Computed values

Task: estimate the optB88-vdW result for Sn6SiC (P3m1, trigonal).
Answer: elastic constant C33 95.26 GPa, elastic constant C44 20.98 GPa, Voigt-Reuss-Hill Poisson ratio ν_VRH 0.275, calculated Vickers hardness (empirical relation) 3.386 GPa, longitudinal sound speed in the polycrystalline material 3.714 km/s and isotropic aggregate V_S 2.068 km/s

Q: What does DFT-HSE06 give for MnCuZn6 (P4/mmm, tetragonal) (under biaxial strain of +2% in the (001) plane)?
A: The density of states within about 0.2 eV of the Fermi energy is 0.218 states/eV per atom, the maximum atom-resolved spin moment is 4.216 μB and the mean in-plane stress (negative in compression) is 1.032 GPa.

Task: estimate the LAK result for NbTi3C4 (Cmmm).
Answer: volume per atom 11 Å^3/atom

Q: What does DFT-PBEsol give for fluorite-type PtSn2 (Fm-3m, cubic) (under biaxial strain of -1% in the (111) plane) (remark: without LO-TO splitting)?
A: The highest phonon wavenumber at q = 0 (without LO–TO splitting) is 147 1/cm.

Task: estimate the DFT-r2SCAN result for Cd2HgSe3 (Cc) (+1.5% biaxial strain in the (001) plane, other dimensions held).
Answer: energy difference ΔE with respect to the unstrained lattice 4.637 meV/atom and mean in-plane stress (negative in compression) 1.644 GPa

Q: What does DFT (LDA) give for WTi4 (C2/m, monoclinic) (in the WMo4 lattice)?
A: The density of states within about 0.2 eV of the Fermi energy is 1.346 states/eV per atom.

Task: estimate the DFT-PBEsol result for HgPbS2 (P-4m2, tetragonal) (at 1.5 GPa).
Answer: volume per atom 29 Å^3/atom

Task: estimate the DFT-PBEsol result for InGaB2N4 (I-42m) (-1.6% uniaxial strain along [001]).
Answer: energy difference ΔE with respect to the unstrained lattice 2.558 meV/atom and applied uniaxial stress (σ > 0 for tension) -5.304 GPa